DFT results

Formula	Space group	Case	Method	Result	measured
Ti<sub>6</sub>CSb<sub>2</sub>	#189	-	r²SCAN	length of lattice vector a 6.985 Å; lattice parameter c 3.440 Å	-
In<sub>3</sub>Al<sub>3</sub>N<sub>5</sub>P	#8	gallium incorporated on the aluminum sublattice (site 2 of 3), 1 in 9	PBEsol	length of lattice vector a 12.87 Å; lattice parameter b 3.380 Å; lattice parameter c 8.254 Å; average distance from the dopant site to its 4 nearest neighbors 2.075 Å; lattice volume change on a per-atom basis 0.447 %	-
Zr<sub>6</sub>CI<sub>12</sub>	#148	-	HSE06	length of lattice vector a 14.89 Å; lattice parameter c 10.55 Å	a = 14.508, c = 10.007 Å (hexagonal axes)
MgCu<sub>4</sub>Bi	#216	arsenic incorporated on the bismuth sublattice, 1 in 4	r²SCAN	length of lattice vector a 7.104 Å; average distance from the dopant site to its 16 nearest neighbors 2.922 Å; lattice volume change on a per-atom basis -2.314 %	-